DFT results

At the r2SCAN+rVV10 level, the reaction O-Fe(iPr-amd)* + NH3 → O-Fe(NH2)* + HiPr-amd (co-reactant's ligand exchange; following O-H* + Fe(iPr-amd)2 → O-Fe(iPr-amd)* + HiPr-amd; the grafted Fe is bonded to one O and one OH of the surface; iPr-amd = N,N'-diisopropylacetamidinato) on α-cristobalite SiO2(101) with 4.9 Q3 silanols (single Si-OH) per nm² (1.63 nm² cell) shows a length of the new Fe-N bond in the product of 1.85 Å.